Simulation summary

Q: What does PBEsol on HSE06 geometries give for substitutional F on the O site ($\mathrm{F_{O}}$) in α-aluminium oxide (charge 0, spin 1/2, about C2 symmetry, nucleus: Al with 1 F at 1.78 Å and 5 O at 1.85 to 1.97 Å, 2.96 Å from the atom with the most spin, mean of 2 alike) (remark: this charge is never the stable one; the isotropic part lacks core polarization)?
A: The ²⁷Al isotropic hyperfine coupling constant is 37.6 MHz and the ²⁷Al anisotropic hyperfine constant b (A∥ = a + 2b) is 1.54 MHz.